HSE06 gives SnGe7C4 (space group P3m1, #156) (+1% [11-20] uniaxial strain, lateral dimensions fixed) a mean density of states in a window of roughly ±0.4 eV centred on EF of 0.111 states/eV per atom, an elastic strain energy of 1.021 meV per atom and a σ (uniaxial, tension positive) of 1.971 GPa.
r²SCAN+SOC predicts that Ta2V3 (space group Fmmm, #69) (pressure: 12 GPa) has a mean density of states in a window of roughly ±0.2 eV centred on EF of 1.224 states/eV per atom.
HSE06 predicts that LaPt2GaGe (space group I4mm, #107) has a mean density of states in a window of roughly ±0.2 eV centred on EF of 0.530 states/eV per atom.
SevenNet-l3i5 (machine-learned potential) predicts that Ti2VMoC4 (space group R3m, #160) has a polycrystalline shear modulus in the Voigt-Reuss-Hill approximation of 86.02 GPa, an aggregate Young's modulus Y (VRH) of 233.5 GPa, an elastic modulus C11 of 452.1 GPa, an elastic modulus C12 of 172.0 GPa, an elastic modulus C13 of 192.3 GPa and an elastic modulus C33 of 431.9 GPa.